Computed values

a-SiO2 (4.1 OH/nm²), reaction O-[C5H10F3Si]* + MoO2Cl2 → O-MoOCl2(O[C5H10F3Si])* at a full inhibitor layer of (dimethylamino)dimethyl(3,3,3-trifluoropropyl)silane (bound by SiMe2(C2H4CF3)(NMe2) + H* → SiC5H10F3* + C2H7N; 2.1 per nm²), less one molecule per cell,, supercell area 1.45 nm², p_gas = 10 Pa by transition-state theory on rev-vdW-DF2//r2SCAN+rVV10 (remark: not checked against measurements; one patch of a glass that a learned potential made; the product can fall back, so it assumes a further step that takes 1 s; the slab has a lower form; with estimated vibrations) → log10 of the site-normalised net rate (s⁻¹) at 250 °C, parallel reactions not considered -11.9, log10 of the site-normalised net rate (s⁻¹) at 400 °C, parallel reactions not considered -11.5, log10 of the site-normalised net rate (s⁻¹) at 550 °C, parallel reactions not considered -12.1